Calculated properties

Formula, Symmetry, System, Functional, Result
molybdenum monophosphide, "Pnma, no. 62", -, r2SCAN, "line resistivity at 8 nm linewidth and 300 K (square cross-section, r2SCAN with any spin-orbit coupling correction) 44.1 μΩ·cm; Drude scattering time τ at room temperature 9.6 fs; Ziman resistivity ρe-ph at T = 77 K (r²SCAN plus SOC correction, if any) 4.69 μΩ·cm; ħω_p (r²SCAN) 3.46 eV; d ln ρe-ph/dT at room temperature (r2SCAN, SOC-corrected where applicable) 0.389 % per K; resistivity along the most resistive direction divided by that along the least resistive (r²SCAN, any spin-orbit correction included) 2.21"
NaBaNb2O6, P4/mmm, -, r2SCAN, "line resistivity at 8 nm linewidth and 300 K (square cross-section, r2SCAN with any spin-orbit coupling correction) 30.3 μΩ·cm; Drude scattering time τ at room temperature 21.4 fs; Ziman resistivity ρe-ph at T = 77 K (r²SCAN plus SOC correction, if any) 0.95 μΩ·cm; ħω_p (r²SCAN) 3.74 eV; d ln ρe-ph/dT at room temperature (r2SCAN, SOC-corrected where applicable) 0.496 % per K; resistivity along the most resistive direction divided by that along the least resistive (r²SCAN, any spin-orbit correction included) 1.06"
Sc6AsS5, C2/m, -, r2SCAN, "line resistivity at 8 nm linewidth and 300 K (square cross-section, r2SCAN with any spin-orbit coupling correction) 44.5 μΩ·cm; Drude relaxation time at room temperature (r2SCAN, with any spin-orbit correction) 5.7 fs; Ziman resistivity ρe-ph at T = 77 K (r²SCAN plus SOC correction, if any) 4.30 μΩ·cm; plasma frequency ωp (r²SCAN, with any spin-orbit correction) 5.30 eV; relative temperature coefficient of the electron-phonon resistivity, d(ln ρ)/dT, at room temperature 0.369 % per K; resistivity along the most resistive direction divided by that along the least resistive (r²SCAN, any spin-orbit correction included) 1.06"
La4Ge2As, I-42d, -, r2SCAN, "line resistivity at 8 nm linewidth and 300 K (square cross-section, r2SCAN with any spin-orbit coupling correction) 304.5 μΩ·cm; Drude scattering time τ at room temperature 5.33 fs; Ziman resistivity ρe-ph at T = 77 K (r²SCAN plus SOC correction, if any) 59.21 μΩ·cm; ħω_p (r²SCAN) 1.78 eV; d ln ρe-ph/dT at room temperature (r2SCAN, SOC-corrected where applicable) 0.345 % per K; resistivity along the most resistive direction divided by that along the least resistive (r²SCAN, any spin-orbit correction included) 1.19"
La3As2Se, "Immm, no. 71", -, r2SCAN, "line resistivity at 8 nm linewidth and 300 K (square cross-section, r2SCAN with any spin-orbit coupling correction) 42.3 μΩ·cm; Drude relaxation time at room temperature (r2SCAN, with any spin-orbit correction) 17.0 fs; phonon contribution to the electrical resistivity at 77 K (Ziman formula) 3.62 μΩ·cm; plasma frequency ωp (r²SCAN, with any spin-orbit correction) 3.64 eV; d ln ρe-ph/dT at room temperature (r2SCAN, SOC-corrected where applicable) 0.356 % per K; resistivity along the most resistive direction divided by that along the least resistive (r²SCAN, any spin-orbit correction included) 1.05"
Ti2GeC MAX phase, -, -, r2SCAN, "line resistivity at 8 nm linewidth and 300 K (square cross-section, r2SCAN with any spin-orbit coupling correction) 27.7 μΩ·cm; Drude relaxation time at room temperature (r2SCAN, with any spin-orbit correction) 12.1 fs; Ziman resistivity ρe-ph at T = 77 K (r²SCAN plus SOC correction, if any) 2.33 μΩ·cm; plasma frequency ωp (r²SCAN, with any spin-orbit correction) 4.69 eV; d ln ρe-ph/dT at room temperature (r2SCAN, SOC-corrected where applicable) 0.402 % per K; ρ_max/ρ_min over crystal directions 1.37"
Co2CaSi2, "I4/mmm, no. 139", -, r2SCAN, "line resistivity at 8 nm linewidth and 300 K (square cross-section, r2SCAN with any spin-orbit coupling correction) 21.2 μΩ·cm; Drude relaxation time at room temperature (r2SCAN, with any spin-orbit correction) 25.0 fs; Ziman resistivity ρe-ph at T = 77 K (r²SCAN plus SOC correction, if any) 1.06 μΩ·cm; plasma frequency ωp (r²SCAN, with any spin-orbit correction) 4.12 eV; d ln ρe-ph/dT at room temperature (r2SCAN, SOC-corrected where applicable) 0.406 % per K; ρ_max/ρ_min over crystal directions 1.68"
TiScN2, "R-3m, no. 166", -, r2SCAN, "line resistivity at 8 nm linewidth and 300 K (square cross-section, r2SCAN with any spin-orbit coupling correction) 28.8 μΩ·cm; Drude relaxation time at room temperature (r2SCAN, with any spin-orbit correction) 9.7 fs; Ziman resistivity ρe-ph at T = 77 K (r²SCAN plus SOC correction, if any) 0.74 μΩ·cm; plasma frequency ωp (r²SCAN, with any spin-orbit correction) 5.74 eV; relative temperature coefficient of the electron-phonon resistivity, d(ln ρ)/dT, at room temperature 0.489 % per K; resistivity along the most resistive direction divided by that along the least resistive (r²SCAN, any spin-orbit correction included) 1.07"
Cu6Li, "R-3, no. 148", -, r2SCAN, "line resistivity at 8 nm linewidth and 300 K (square cross-section, r2SCAN with any spin-orbit coupling correction) 12.6 μΩ·cm; Drude scattering time τ at room temperature 27.1 fs; Ziman resistivity ρe-ph at T = 77 K (r²SCAN plus SOC correction, if any) 0.44 μΩ·cm; ħω_p (r²SCAN) 7.63 eV; d ln ρe-ph/dT at room temperature (r2SCAN, SOC-corrected where applicable) 0.374 % per K; resistivity along the most resistive direction divided by that along the least resistive (r²SCAN, any spin-orbit correction included) 1.04"
L12 Ni3Ge, Pm-3m, spin-orbit: if heavy, r2SCAN, "line resistivity at 8 nm linewidth and 300 K (square cross-section, r2SCAN with any spin-orbit coupling correction) 66.5 μΩ·cm"
MnP-type palladium monogermanide, "Pnma, no. 62", -, r2SCAN, "line resistivity at 8 nm linewidth and 300 K (square cross-section, r2SCAN with any spin-orbit coupling correction) 24.3 μΩ·cm; Drude relaxation time at room temperature (r2SCAN, with any spin-orbit correction) 12.2 fs; Ziman resistivity ρe-ph at T = 77 K (r²SCAN plus SOC correction, if any) 2.78 μΩ·cm; plasma frequency ωp (r²SCAN, with any spin-orbit correction) 5.16 eV; d ln ρe-ph/dT at room temperature (r2SCAN, SOC-corrected where applicable) 0.351 % per K; ρ_max/ρ_min over crystal directions 1.27"
Sc10Al4O3, I4/mmm, -, r2SCAN, "line resistivity at 8 nm linewidth and 300 K (square cross-section, r2SCAN with any spin-orbit coupling correction) 86.6 μΩ·cm; Drude relaxation time at room temperature (r2SCAN, with any spin-orbit correction) 14.2 fs; Ziman resistivity ρe-ph at T = 77 K (r²SCAN plus SOC correction, if any) 8.11 μΩ·cm; plasma frequency ωp (r²SCAN, with any spin-orbit correction) 2.06 eV; relative temperature coefficient of the electron-phonon resistivity, d(ln ρ)/dT, at room temperature 0.397 % per K; resistivity along the most resistive direction divided by that along the least resistive (r²SCAN, any spin-orbit correction included) 3.38"
Ga8Rh3Er3, "Immm, no. 71", -, r2SCAN, "line resistivity at 8 nm linewidth and 300 K (square cross-section, r2SCAN with any spin-orbit coupling correction) 65.8 μΩ·cm; Drude scattering time τ at room temperature 7.69 fs; Ziman resistivity ρe-ph at T = 77 K (r²SCAN plus SOC correction, if any) 11.09 μΩ·cm; ħω_p (r²SCAN) 3.21 eV; d ln ρe-ph/dT at room temperature (r2SCAN, SOC-corrected where applicable) 0.354 % per K; resistivity along the most resistive direction divided by that along the least resistive (r²SCAN, any spin-orbit correction included) 2.41"
Nb5Ti, "C2/m, no. 12", spin-orbit: if heavy, r2SCAN, "line resistivity at 8 nm linewidth and 300 K (square cross-section, r2SCAN with any spin-orbit coupling correction) 63.0 μΩ·cm"
Mg2Cu3Si, P63/mmc, -, r2SCAN, "line resistivity at 8 nm linewidth and 300 K (square cross-section, r2SCAN with any spin-orbit coupling correction) 12.3 μΩ·cm; Drude relaxation time at room temperature (r2SCAN, with any spin-orbit correction) 23.5 fs; phonon contribution to the electrical resistivity at 77 K (Ziman formula) 0.77 μΩ·cm; plasma frequency ωp (r²SCAN, with any spin-orbit correction) 5.42 eV; d ln ρe-ph/dT at room temperature (r2SCAN, SOC-corrected where applicable) 0.390 % per K; resistivity along the most resistive direction divided by that along the least resistive (r²SCAN, any spin-orbit correction included) 2.30"
NbZr3C4, "R-3m, no. 166", -, r2SCAN, "line resistivity at 8 nm linewidth and 300 K (square cross-section, r2SCAN with any spin-orbit coupling correction) 59.2 μΩ·cm; Drude relaxation time at room temperature (r2SCAN, with any spin-orbit correction) 7.4 fs; Ziman resistivity ρe-ph at T = 77 K (r²SCAN plus SOC correction, if any) 3.65 μΩ·cm; plasma frequency ωp (r²SCAN, with any spin-orbit correction) 4.24 eV; d ln ρe-ph/dT at room temperature (r2SCAN, SOC-corrected where applicable) 0.447 % per K; ρ_max/ρ_min over crystal directions 1.03"
Al2Zn3Ba, "P6/mmm, no. 191", spin-orbit: if heavy, r2SCAN, "line resistivity at 8 nm linewidth and 300 K (square cross-section, r2SCAN with any spin-orbit coupling correction) 29.7 μΩ·cm"
ZnSc2Si2, "C2/m, no. 12", -, r2SCAN, "line resistivity at 8 nm linewidth and 300 K (square cross-section, r2SCAN with any spin-orbit coupling correction) 71.0 μΩ·cm; Drude relaxation time at room temperature (r2SCAN, with any spin-orbit correction) 12.2 fs; phonon contribution to the electrical resistivity at 77 K (Ziman formula) 5.96 μΩ·cm; plasma frequency ωp (r²SCAN, with any spin-orbit correction) 2.67 eV; d ln ρe-ph/dT at room temperature (r2SCAN, SOC-corrected where applicable) 0.394 % per K; resistivity along the most resistive direction divided by that along the least resistive (r²SCAN, any spin-orbit correction included) 1.35"
Ti8C3N4, "C2/m, no. 12", -, r2SCAN, "line resistivity at 8 nm linewidth and 300 K (square cross-section, r2SCAN with any spin-orbit coupling correction) 33.1 μΩ·cm; Drude relaxation time at room temperature (r2SCAN, with any spin-orbit correction) 16.1 fs; phonon contribution to the electrical resistivity at 77 K (Ziman formula) 1.13 μΩ·cm; plasma frequency ωp (r²SCAN, with any spin-orbit correction) 3.71 eV; d ln ρe-ph/dT at room temperature (r2SCAN, SOC-corrected where applicable) 0.492 % per K; resistivity along the most resistive direction divided by that along the least resistive (r²SCAN, any spin-orbit correction included) 1.22"
Zr4MgN5, "I4/m, no. 87", -, r2SCAN, "line resistivity at 8 nm linewidth and 300 K (square cross-section, r2SCAN with any spin-orbit coupling correction) 18.4 μΩ·cm; Drude relaxation time at room temperature (r2SCAN, with any spin-orbit correction) 7.6 fs; Ziman resistivity ρe-ph at T = 77 K (r²SCAN plus SOC correction, if any) 1.46 μΩ·cm; plasma frequency ωp (r²SCAN, with any spin-orbit correction) 5.86 eV; relative temperature coefficient of the electron-phonon resistivity, d(ln ρ)/dT, at room temperature 0.446 % per K; resistivity along the most resistive direction divided by that along the least resistive (r²SCAN, any spin-orbit correction included) 1.97"
VZrP, "Pnma, no. 62", -, r2SCAN, "line resistivity at 8 nm linewidth and 300 K (square cross-section, r2SCAN with any spin-orbit coupling correction) 65.9 μΩ·cm; Drude relaxation time at room temperature (r2SCAN, with any spin-orbit correction) 15.3 fs; Ziman resistivity ρe-ph at T = 77 K (r²SCAN plus SOC correction, if any) 3.77 μΩ·cm; plasma frequency ωp (r²SCAN, with any spin-orbit correction) 2.73 eV; d ln ρe-ph/dT at room temperature (r2SCAN, SOC-corrected where applicable) 0.403 % per K; resistivity along the most resistive direction divided by that along the least resistive (r²SCAN, any spin-orbit correction included) 1.22"
yttrium monocarbide, "C2/m, no. 12", -, r2SCAN, "line resistivity at 8 nm linewidth and 300 K (square cross-section, r2SCAN with any spin-orbit coupling correction) 59.2 μΩ·cm; Drude relaxation time at room temperature (r2SCAN, with any spin-orbit correction) 8.8 fs; Ziman resistivity ρe-ph at T = 77 K (r²SCAN plus SOC correction, if any) 8.15 μΩ·cm; plasma frequency ωp (r²SCAN, with any spin-orbit correction) 3.05 eV; d ln ρe-ph/dT at room temperature (r2SCAN, SOC-corrected where applicable) 0.404 % per K; ρ_max/ρ_min over crystal directions 2.01"
InTi2C MAX phase, -, -, r2SCAN, "line resistivity at 8 nm linewidth and 300 K (square cross-section, r2SCAN with any spin-orbit coupling correction) 18.4 μΩ·cm; Drude relaxation time at room temperature (r2SCAN, with any spin-orbit correction) 31.4 fs; Ziman resistivity ρe-ph at T = 77 K (r²SCAN plus SOC correction, if any) 1.05 μΩ·cm; ħω_p (r²SCAN) 3.62 eV; d ln ρe-ph/dT at room temperature (r2SCAN, SOC-corrected where applicable) 0.430 % per K; resistivity along the most resistive direction divided by that along the least resistive (r²SCAN, any spin-orbit correction included) 4.82"
Nb4V2Si5, Ibam, -, r2SCAN, "line resistivity at 8 nm linewidth and 300 K (square cross-section, r2SCAN with any spin-orbit coupling correction) 71.0 μΩ·cm; Drude relaxation time at room temperature (r2SCAN, with any spin-orbit correction) 8.1 fs; Ziman resistivity ρe-ph at T = 77 K (r²SCAN plus SOC correction, if any) 9.14 μΩ·cm; plasma frequency ωp (r²SCAN, with any spin-orbit correction) 2.71 eV; d ln ρe-ph/dT at room temperature (r2SCAN, SOC-corrected where applicable) 0.389 % per K; ρ_max/ρ_min over crystal directions 2.57"